Simulation summary

At the HSE06 hybrid DFT level, a (110)-oriented Cs5HF4 surface (space group No. 87) (t_film = 6.7 Å) shows a height difference between the highest and lowest nuclei in the film of 5.365 angstrom and a minimum interatomic distance of 2.785 angstrom.